Computed values

bixbyite In2O3, Rh on the In site, charge +1, spin 1/2, on the In site with 6 O at a mean 2.18 Å, about Ci symmetry, nucleus: In with 6 O at 2.11 to 2.29 Å, 3.34 Å from the atom with the most spin, mean of 2 alike by DFT-HSE06 (remark: the isotropic part lacks core polarization) => ¹¹⁵In isotropic hyperfine constant 75.6 MHz, anisotropic ¹¹⁵In hyperfine interaction constant b (A∥ = a + 2b) 6.49 MHz
zinc-blende InP (F-43m), Mn on In's site, charge -1, spin 5/2, about Td symmetry, nucleus: In with 4 P at 2.55 to 2.56 Å, 7.22 Å from the atom with the most spin, mean of 12 alike by PBEsol on HSE06 geometries (remark: the isotropic part lacks core polarization) => ¹¹⁵In isotropic hyperfine constant 1.73 MHz, anisotropic ¹¹⁵In hyperfine interaction constant b (A∥ = a + 2b) 0.05 MHz
wurtzite GaN, Fe on the Ga site paired with In on the Ga site, charge 0, spin 5/2, about Cs symmetry, nucleus: In with 4 N at 2.10 to 2.11 Å, part of the defect, 3.21 Å from the atom with the most spin by r2SCAN on HSE06 geometries (remark: the isotropic part lacks core polarization) => ¹¹⁵In isotropic hyperfine constant 8.90 MHz, anisotropic ¹¹⁵In hyperfine interaction constant b (A∥ = a + 2b) 1.67 MHz
diamond cubic Si (Fd-3m), C on Si's site next to In on Si's site, charge 0, spin 1/2, about Cs symmetry, nucleus: In with 1 C at 2.31 Å and 3 Si at 2.56 to 2.61 Å, part of the defect, 2.61 Å from the atom with the most spin by r2SCAN on HSE06 geometries (remark: the cell is far too small for this state; the isotropic part lacks core polarization; in a test radical the isotropic part was over 25% off the all-electron value) => ¹¹⁵In isotropic hyperfine constant -59.9 MHz, anisotropic ¹¹⁵In hyperfine interaction constant b (A∥ = a + 2b) 30.8 MHz